Computed values

WReS$_2$Te$_2$, two-dimensional structure by LDA (remark: doubtful) → work function 3.87 eV
TiSe2, sheet, -3% biaxial strain in its plane by PBEsol → work function 5.27 eV
FeI$_2$ (iron(II) iodide), two-dimensional structure, uniaxial ε = -1% along the shortest lattice translation by PBEsol → work function 4.85 eV
TiSeTe, two-dimensional structure by optB88-vdW (remark: doubtful) → work function 4.41 eV
VMo$_3$SeTe$_7$, two-dimensional structure by PBEsol (remark: doubtful) → work function 4.50 eV
WTaS$_4$, two-dimensional structure by MS2 → work function 6.00 eV
VPbPCl, sheet, on the lattice of TaPbPCl by BLYP (remark: doubtful) → work function 3.40 eV
ZrSnSe$_4$, two-dimensional structure, under an in-plane biaxial strain of -2.4% by PBEsol → work function 5.66 eV